Formula & System & Theory & Remark & Stable charge with the Fermi level at the VBM of amorphous In3GaZn2O8 [e] & Stable charge with the Fermi level at the CBM of amorphous In3GaZn2O8 [e] \\
\hline
chlorine interstitial near the heterointerface of an amorphous HfO$_2$ film on amorphous In$_3$GaZn$_2$O$_8$ & 0.3 Å into the amorphous In3GaZn2O8 from interface 2, bonded to 1 O + 1 Zn at charge +1, bonded to 2 Hf + 1 Zn at charge -1 & HSE06 & one site in one model; shallow levels aren't counted; includes a wider rearrangement of the stack; the defect moves or rebonds away from this site & 1 & -1 \\